Calculated properties

A Va_Si⁰ center (4-fold site) in C₂GeSi₂Sn (P3m1, trigonal) (24 atoms per supercell, pure elements as reference) was studied in DFT (r2SCAN), where its ΔEf equals 1.4 eV.